Within G0W0@ωB97X-D3(BJ)//ωB97X-D3(BJ), gaseous Y(NH2)(NMe2)2 (name: amidobis(dimethylamido)yttrium) (remark: not checked against measurements) is found to have a binding energy of occupied level 7, counted from the highest, with levels of like energy grouped of 13.5 eV, a binding energy of occupied level 8, counted from the highest, with levels of like energy grouped of 14.6 eV, a binding energy of occupied level 9, counted from the highest, with levels of like energy grouped of 15.0 eV, a binding energy of occupied level 10, counted from the highest, with levels of like energy grouped of 15.0 eV, a binding energy of occupied level 11, counted from the highest, with levels of like energy grouped of 15.3 eV and a binding energy of occupied level 12, counted from the highest, with levels of like energy grouped of 19.4 eV. Within G0W0@ωB97X-D3(BJ)//ωB97X-D3(BJ), gaseous Co(CO)(NO)(PH3) (name: carbonyl(nitrosyl)(phosphine)cobalt) (remark: not checked against measurements; spin-contaminated) is found to have a binding energy of occupied level 7, counted from the highest, with levels of like energy grouped of 8.7 eV, a binding energy of occupied level 8, counted from the highest, with levels of like energy grouped of 8.8 eV, a binding energy of occupied level 9, counted from the highest, with levels of like energy grouped of 9.1 eV, a binding energy of occupied level 10, counted from the highest, with levels of like energy grouped of 9.7 eV, a binding energy of occupied level 11, counted from the highest, with levels of like energy grouped of 12.2 eV and a binding energy of occupied level 12, counted from the highest, with levels of like energy grouped of 12.4 eV.